DFT results

formula; theory; remark; hop frequency per pathway along the bottom of the step at 25 °C [s⁻¹]; hop frequency per pathway along the bottom of the step at 100 °C [s⁻¹]; hop frequency per pathway along the bottom of the step at 250 °C [s⁻¹]; hop frequency per pathway along the bottom of the step at 400 °C [s⁻¹]
Rh monomer at a close-packed step on Ag(100); transition-state theory on PBEsol with r2SCAN+rVV10's prefactor; "the same calculation in r2SCAN+rVV10 missed its lab check on barriers; the adatom is metastable, as it's lower once it enters or rearranges the surface"; 210; 25000; 5.6e+06; 1.1e+08
one adsorbed Al atom at an A-type step (square microfacet) of Al(111) with an alternating Al–Ti step edge; transition-state theory on r2SCAN+rVV10 with PBEsol's prefactor; "this method missed its lab check on barriers; the slab's magnetism may be an artefact; the added element's arrangement is assumed"; 59; 9700; 3.2e+06; 8.2e+07